When Ge1 H2 O4 Sr1 (space group I-42d, #122) is calculated with DFT (r2SCAN), the m_h* (ab plane) is 4.5 m_0 and the effective mass of holes in the c direction is 22 m_0. When Ho1 Pr1 S3 (space group Cmcm, #63) is calculated with DFT (r2SCAN), the effective mass of holes in the c direction is 0.38 m_0, the m_h* along a is 1.4 m_0 and the m_h* along b is 1.4 m_0. When F3 Ga1 H9 N3 (space group P2_1/c, #14) is calculated with r2SCAN+rVV10, the m_h* along b is 9.1 m_0 and the m_h* along a is 29 m_0. We ran r2SCAN+rVV10 on Ag1 Br1 I1 (space group P-1, #2) and found that its effective hole mass 19° away from the [01−1] direction is 0.39 m_0, its effective hole mass 11° away from the [1−1−1] direction is 0.72 m_0 and its effective mass of holes at 16° to the bc-plane normal is 9.2 m_0. We ran r2SCAN+rVV10 on KNaIn2Br8 (space group I-4m2) and found that its m_h* (ab plane) is 6.7 m_0 and its effective mass of holes in the c direction is 2.1 m_0. When As1 Ge3 P2 (space group C2/m, #12) is calculated with r2SCAN+rVV10, the m_h* along a is 0.15 m_0, the m_h* along b is 0.88 m_0 and the effective hole mass along the ab-plane normal is 2.6 m_0. We ran DFT (r2SCAN) on Sr2CeCu2S5 (space group C2/m) and found that its m_h* along b is 0.80 m_0, its m* of holes at 3° from the a-axis is 1.8 m_0 and its hole effective mass at 3° from the c* axis is 16 m_0. When I1 O1 U1 (space group C2/m, #12) is calculated with r2SCAN+rVV10, the m_h* along b is 3.6 m_0. When Cl6 Cs1 Mn1 Mo1 (space group P312, #149) is calculated with r2SCAN+U+rVV10, the m_h* (ab plane) is 11 m_0 and the effective mass of holes in the c direction is 19 m_0. We ran r2SCAN+rVV10 on Ca1 Cl6 Cs1 Tl1 (space group P312, #149) and found that its m_h* (ab plane) is 9.2 m_0 and its effective mass of holes in the c direction is 16 m_0. When B1 F5 Pd1 (space group P4/n, #85) is calculated with DFT (r2SCAN), the effective mass of holes in the c direction is 0.38 m_0. When S2 Te1 (space group C2, #5) is calculated with r2SCAN+rVV10, the hole effective mass at 10° from the c* axis is 0.28 m_0, the m_h* along b is 0.52 m_0 and the m* of holes at 10° from the a-axis is 1.2 m_0. We ran DFT (r2SCAN) on GdO(OH) (space group P21/m) and found that its m_h* along a is 1.4 m_0, its m_h* along b is 1.7 m_0 and its effective hole mass along the ab-plane normal is 12 m_0. We ran r2SCAN+rVV10 on Ca5 Mg1 Te6 (space group C2/m, #12) and found that its effective hole mass 3° away from the [101] direction is 0.61 m_0, its effective hole mass 3° away from the [10−1] direction is 0.65 m_0 and its m_h* along b is 0.66 m_0. We ran r2SCAN+rVV10 on C11H9Cl2N3O (space group P-1, #2) and found that its hole effective mass at 15° from the c* axis is 4.2 m_0, its hole effective mass at 21° from the normal to the ac plane is 9.4 m_0 and its m* of holes at 4° from the a-axis is 37 m_0. When Co3 O16 P4 (space group P2_1/c, #14) is calculated with r2SCAN+U, the m_h* along b is 7.3 m_0, the effective hole mass 22° away from the [101] direction is 8.7 m_0 and the effective hole mass 15° away from the [10−1] direction is 45 m_0. We ran DFT (r2SCAN) on Cs1 Mo1 O6 V1 (space group P3, #143) and found that its m_h* (ab plane) is 4.5 m_0 and its effective mass of holes in the c direction is 4.3 m_0. When As8 O18 Zr1 (space group C2/c, #15) is calculated with DFT (r2SCAN), the hole mass 19° off the c-axis is 1.7 m_0, the effective mass of holes at 19° to the bc-plane normal is 2.6 m_0 and the m_h* along b is 3.6 m_0. We ran DFT (r2SCAN) on CuGeO3 (space group Pbam) and found that its m_h* along b is 5.6 m_0 and its m_h* along a is 11 m_0. We ran DFT (r2SCAN) on triclinic CaSi2O5 and found that its hole effective mass m_h* at 33° from [010] is 2.1 m_0, its effective mass of holes at 34° to the bc-plane normal is 4.3 m_0 and its hole effective mass at 4° from the c* axis is 28 m_0. We ran r2SCAN+rVV10 on BaAlBrCl4 (space group C2/m) and found that its effective mass of holes in the c direction is 1.9 m_0. We ran r2SCAN+rVV10 on RbDyGeBr6 (space group P312) and found that its m_h* (ab plane) is 7.3 m_0 and its effective mass of holes in the c direction is 9.5 m_0. We ran DFT (r2SCAN) on Al1 O6 Sc3 (space group R-3, #148) and found that its m_h* (ab plane) is 3.3 m_0 and its effective mass of holes in the c direction is 2.2 m_0. We ran r2SCAN+rVV10 on C24H26N2O14Zn2 (space group P-1, #2) and found that its m* of holes at 6° from the a-axis is 16 m_0 and its hole effective mass m_h* at 12° from [010] is 22 m_0.